Computed values

hydroxyl-terminated hexagonal La2O3(0001) with a surface OH density of 10.0 nm⁻², reaction O-H* + O-Ti(NMe2)3* → (O)2Ti(NMe2)2* + HNMe2 (later ligand exchange; following O-H* + Ti(NMe2)4 → O-Ti(NMe2)3* + HNMe2; the grafted Ti is bonded to one O and one OH of the surface), 1.20 nm² cell; rev-vdW-DF2//r2SCAN+rVV10 (remark: not checked against measurements; other bonds change too); energy change of reaction, final state = separated products -0.07 eV